DFT results

According to HSE, RuIr7 (Fm-3m) has a lowest optical phonon at the zone centre (negative if imaginary) of 116.6 cm⁻¹. At the GGA-PBEsol level, ZrCo2As2 (I4/mmm) (on the lattice of ZrCo2P2) shows a lowest optical phonon at the zone centre (negative if imaginary) of 148.6 cm⁻¹. At the PET-OMat-S (machine-learned potential) level, Ga<sub>2</sub>Al<sub>5</sub>As<sub>5</sub>Sb<sub>2</sub> (R3m, #160) shows a lowest optical phonon at the zone centre (negative if imaginary) of 32.78 cm⁻¹, a mean lattice thermal conductivity at 300 K of 20.17 W/(m K), a lattice thermal conductivity across the c axis at 300 K of 24.77 W/(m K), a lattice thermal conductivity along the c axis at 300 K of 10.99 W/(m K) and a mean lattice thermal conductivity at 300 K with a single isotope of each element of 20.31 W/(m K). According to PET-MAD-S 1.6 (machine-learned potential), Nb<sub>2</sub>CSi (Pmm2, #25) has a lowest optical phonon at the zone centre (negative if imaginary) of 121.7 cm⁻¹. At the SevenNet-0 (machine-learned potential) level, ZrAuZn (I4mm) (remark: doubtful: it relaxed to a cell whose proportions differ from the given one's by over 8%) shows a lowest optical phonon at the zone centre (negative if imaginary) of 98.62 cm⁻¹. At the PBEsol+D3 level, LiAuH<sub>2</sub> (R-3m, #166) (-3% [11-20] uniaxial strain) shows a lowest optical phonon at the zone centre (negative if imaginary) of 264.4 cm⁻¹. According to GGA-PBEsol, Ga<sub>3</sub>SbN<sub>3</sub>As (P3m1, #156) has a lowest optical phonon at the zone centre (negative if imaginary) of 44.25 cm⁻¹. According to PBE0, zinc-blende CdSe (F-43m) (-1.5% uniaxial strain along [110]) has a lowest optical phonon at the zone centre (negative if imaginary) of 163.5 cm⁻¹. At the PET-OMat-S (machine-learned potential) level, Ba<sub>4</sub>BiTe<sub>2</sub>Br (I4/mmm, #139) shows a lowest optical phonon at the zone centre (negative if imaginary) of 37.67 cm⁻¹. According to r²SCAN, Ti2Os (P-3m1) has a lowest optical phonon at the zone centre (negative if imaginary) of 134.9 cm⁻¹. According to BEEF-vdW, ZrRu<sub>2</sub>Zn (P4/mmm, #123) has a lowest optical phonon at the zone centre (negative if imaginary) of 84.65 cm⁻¹. According to r²SCAN, B2NAs (R3m) has a lowest optical phonon at the zone centre (negative if imaginary) of 123.9 cm⁻¹. According to GGA-PBEsol, CrRh<sub>4</sub> (I4/m, #87) (+1% [100] uniaxial strain) has a lowest optical phonon at the zone centre (negative if imaginary) of 161.8 cm⁻¹. According to GGA-PBEsol, NiZnAs (P4/nmm, #129) has a lowest optical phonon at the zone centre (negative if imaginary) of 95.26 cm⁻¹, a resistivity from phonons at 300 K (in the basal plane) of 21.75 μΩ cm, a resistivity from phonons at 300 K (along c) of 19.05 μΩ cm, an electron-phonon coupling constant λ of 0.409 and an electrons' mean free path at 300 K of 5.807 nm. At the r²SCAN level, reidite (zirconium silicate) shows a lowest optical phonon at the zone centre (negative if imaginary) of 200.0 cm⁻¹, a mean lattice thermal conductivity at 300 K of 16.41 W/(m K), a lattice thermal conductivity across the c axis at 300 K of 18.55 W/(m K), a lattice thermal conductivity along the c axis at 300 K of 12.13 W/(m K) and a mean lattice thermal conductivity at 300 K with a single isotope of each element of 16.73 W/(m K). As measured, ZrSiO4 (zircon, I41/amd) has a thermal conductivity of 6.1 W/(m K) (ceramic), a thermal conductivity of 0.0401 W/(cm K) (single crystal, in the basal plane, 318.7 K, natural crystal with some impurity) and a thermal conductivity of 4.8 W/(m K) (along c, 298 K). At the r²SCAN level, Sn3Si6C (Imm2) (at 1 GPa) shows a lowest optical phonon at the zone centre (negative if imaginary) of 58.01 cm⁻¹. According to SevenNet-l3i5 (machine-learned potential), YInTe<sub>2</sub> (R-3m, #166) has a lowest optical phonon at the zone centre (negative if imaginary) of 40.21 cm⁻¹. According to GGA-PBEsol, ordered Al<sub>0.75</sub>In<sub>0.25</sub>Se (Pm-3m, #221) (uniaxial strain ∥ [110]: +1.6%, transverse dimensions constant) has a lowest optical phonon at the zone centre (negative if imaginary) of 54.06 cm⁻¹. According to r²SCAN, VTiSi<sub>2</sub>C<sub>4</sub> (P3m1, #156) (lattice parameters set to WTiSi<sub>2</sub>C<sub>4</sub> values) has a lowest optical phonon at the zone centre (negative if imaginary) of 100.2 cm⁻¹. According to MACE-MPA-0 (machine-learned potential), LiMgPdSn-type MnFeCoSi has a lowest optical phonon at the zone centre (negative if imaginary) of 226.0 cm⁻¹. According to SevenNet-0 (machine-learned potential), ZrSi<sub>4</sub>C<sub>5</sub> (P3m1, #156) has a lowest optical phonon at the zone centre (negative if imaginary) of 69.72 cm⁻¹. According to r2SCAN+D3(BJ)-ATM, Rb<sub>2</sub>TlSbO<sub>4</sub> (Imm2, #44) (lattice parameters set to Rb<sub>2</sub>TlPO<sub>4</sub> values) has a lowest optical phonon at the zone centre (negative if imaginary) of 25.11 cm⁻¹, a mean electronic relative permittivity of 3.732 and a long-wavelength refractive index (mean over directions) of 1.932. At the rVV10 level, FeSi-type ruthenium monosilicide (P2<sub>1</sub>3, #198) (-3% [001] uniaxial strain) shows a lowest optical phonon at the zone centre (negative if imaginary) of 151.7 cm⁻¹. According to PET-MAD-S 1.6+D3(BJ) (machine-learned potential), ordered BeTe<sub>0.75</sub>Se<sub>0.25</sub> (Amm2, #38) ((010) in-plane biaxial strain of +1%) has a lowest optical phonon at the zone centre (negative if imaginary) of 23.17 cm⁻¹. According to HSE, Sc<sub>2</sub>Cd (Cmcm, #63) has a lowest optical phonon at the zone centre (negative if imaginary) of 38.73 cm⁻¹. According to r²SCAN, Mg2SiO4 (I-42d) (at 6 GPa) has a lowest optical phonon at the zone centre (negative if imaginary) of 163.2 cm⁻¹, a mean electronic relative permittivity of 2.688, a long-wavelength refractive index (mean over directions) of 1.640 and a birefringence (extraordinary less ordinary index) of -0.019. In the lab, Mg2SiO4 (forsterite, Pnma) at ambient pressure shows a refractive index of 1.63 (at 589 nm, single listed value) and a size of the birefringence of 0.035 (at 589 nm). At the r²SCAN level, InGa3P3Sb (R3m) shows a lowest optical phonon at the zone centre (negative if imaginary) of 45.91 cm⁻¹. According to GGA-PBEsol, ordered Ga<sub>0.5</sub>Al<sub>0.5</sub>N (P4/nmm, #129) has a lowest optical phonon at the zone centre (negative if imaginary) of 157.0 cm⁻¹, a mean lattice thermal conductivity at 300 K of 18.20 W/(m K), a lattice thermal conductivity across the c axis at 300 K of 20.26 W/(m K), a lattice thermal conductivity along the c axis at 300 K of 14.06 W/(m K) and a mean lattice thermal conductivity at 300 K with a single isotope of each element of 18.29 W/(m K). At the GGA-PBEsol level, rock-salt calcium oxide (Fm-3m, #225) ((111) in-plane biaxial strain of -0.8%) shows a lowest optical phonon at the zone centre (negative if imaginary) of 280.8 cm⁻¹, a mean electronic relative permittivity of 3.861, a long-wavelength refractive index (mean over directions) of 1.965 and a birefringence (extraordinary less ordinary index) of 0.006. In the lab, unstrained CaO (Fm-3m) shows a refractive index of 1.838 (free lime in clinker). In the lab, unstrained CaO (NaCl type, Fm-3m) shows an electronic permittivity of 3.28. At the MACE-MPA-0 (machine-learned potential) level, Ga<sub>7</sub>As<sub>4</sub>Sb<sub>3</sub> (R3m, #160) (pressurized to 8 GPa) shows a lowest optical phonon at the zone centre (negative if imaginary) of 26.85 cm⁻¹. According to PET-MAD-S 1.6 (machine-learned potential), BaAgZnAl2 (Imm2) has a lowest optical phonon at the zone centre (negative if imaginary) of 67.45 cm⁻¹. According to GGA-PBEsol, HfZr<sub>2</sub>SiC<sub>4</sub> (P3m1, #156) has a lowest optical phonon at the zone centre (negative if imaginary) of 45.04 cm⁻¹, a mean lattice thermal conductivity at 300 K of 28.30 W/(m K), a lattice thermal conductivity across the c axis at 300 K of 37.47 W/(m K) and a mean lattice thermal conductivity at 300 K with a single isotope of each element of 30.24 W/(m K).